Calculated properties

According to LAK on r2SCAN geometries, an O atom (bonded to 1 Ga and 2 Zn; 3.13 Å from the defect) at interstitial H (charge -1; as a hydroxyl; nearest metals Zn at 2.4 Å, Ga at 2.4 Å, Ga at 2.4 Å, Zn at 2.5 Å and Ga at 2.6 Å) in amorphous Ga-Zn oxide (Ga:Zn = 2:1) (remark: such values missed their lab check; a learned potential made the glass; metals trap two of the electrons; includes a lasting rearrangement of the glass) has a ¹⁷O quadrupolar coupling constant C_Q of 3.15 MHz.
According to LAK on r2SCAN geometries, an O atom (bonded to 2 Ga and 1 Zn; 3.83 Å from the defect) at an O vacancy (charge 0; the missing O was bonded to 2 Ga and 1 Zn; nearest metals Ga at 1.5 Å, Ga at 1.6 Å, Zn at 1.9 Å, Ga at 3.5 Å and Zn at 3.5 Å) in a-InGaZnO (In:Ga:Zn = 1:3:2) (remark: such values missed their lab check; a learned potential made the glass) has a ¹⁷O quadrupolar coupling constant C_Q of -3.33 MHz.
At the HSE06 on r2SCAN geometries level, an O atom (neighbours In at 2.07 Å (which has 5 O), In at 2.13 Å (5 O), In at 2.17 Å (5 O), In at 2.42 Å (6 O); 3.99 Å from the defect) at an O vacancy (charge +2; the missing O was bonded to 2 In and 1 Zn; nearest metals Zn at 1.5 Å, In at 2.1 Å, Zn at 2.7 Å, In at 2.9 Å and Zn at 3.1 Å) in amorphous In-Zn oxide (In:Zn = 2:1) (remark: such values missed their lab check; a learned potential made the glass) shows a ¹⁷O quadrupolar coupling constant C_Q of 3.07 MHz and an EFG asymmetry parameter η of 0.48.
According to LAK on r2SCAN geometries, an O atom (bonded to 3 In and 1 Ga; 2.51 Å from the defect) at interstitial H (charge -1; as a hydroxyl; nearest metals Ga at 2.3 Å, In at 2.3 Å, In at 2.6 Å, In at 2.9 Å and Ga at 2.9 Å) in amorphous In-Ga-Zn oxide (In:Ga:Zn = 3:2:1) (remark: such values missed their lab check; a learned potential made the glass; it may ionize in a larger cell; metals trap two of the electrons, and in HSE06 such forms are almost never as stable as charge +1) has a ¹⁷O quadrupolar coupling constant C_Q of -2.11 MHz.